Calculated properties

| compound | symmetry | theory | correction by diffusion Monte Carlo to the cohesive energy [eV per atom] |
|---|---|---|---|
| BaZrN2 | P4/nmm | diffusion Monte Carlo on cohesion (with LDA's fixed nodes, against r²SCAN) | 0.01 |
| Sr3C4Te | C2/m | diffusion Monte Carlo on cohesion (with LDA's fixed nodes, against r²SCAN+rVV10) | -0.15 |
| Al4CON2 | Pmn21 | diffusion Monte Carlo on cohesion (with LDA's fixed nodes, against r²SCAN) | 0.00 |
| ScBeCF | P63mc | diffusion Monte Carlo on cohesion (with LDA's fixed nodes, against r²SCAN) | -0.23 |